At the r2SCAN+rVV10 level, CsMgScS3 (Cmcm) shows a mean atoms-in-molecules (AIM) basin volume for Cs of 36.5 Å^3, a mean atoms-in-molecules (AIM) basin volume for Mg of 5.7 Å^3, a mean atoms-in-molecules (AIM) basin volume for Sc of 10.5 Å^3 and a mean atoms-in-molecules (AIM) basin volume for S of 34.0 Å^3.

According to r2SCAN, hexagonal ZnTi4C2S (P-6m2, #187) has a mean atoms-in-molecules (AIM) basin volume for Ti of 9.4 Å^3, a mean atoms-in-molecules (AIM) basin volume for Zn of 22.4 Å^3, a mean atoms-in-molecules (AIM) basin volume for C of 13.4 Å^3 and a mean atoms-in-molecules (AIM) basin volume for S of 18.3 Å^3.